Simulation summary

DD-r2SCANH with spin-orbit coupling run on B4SeS3 (P-3m1) finished: theoretical band gap = 3.65 eV